Computed values

r2SCAN meta-GGA run on CaAl2TaS6 (space group P-1) finished: enthalpy of formation = -1.46 eV/atom